Simulation summary

Within SevenNet-0 (machine-learned potential), double perovskite ReNaBa2O6 is found to have an E_f of -2.32 eV/atom.

trigonal HgCdSeTe (P3m1) (-1.5% uniaxial strain along [0001], other dimensions held) was studied in Stillinger-Weber (force field), where its strain energy per atom equals 1.787 meV per atom and its σ_uniaxial (tensile > 0) equals -1.248 GPa.

Within PW91, orthorhombic Ti2Mg3O7 (Cmc2_1) is found to have a harmonic average of the effective mass of holes over crystal directions of 1.025 m₀.

Within GGA-PBE, orthorhombic Sn8CuAu (C222) (-0.5% uniaxial strain along [010]) is found to have a density of electronic states g(E) within roughly 0.2 eV on either side of the Fermi level of 0.441 states/eV per atom.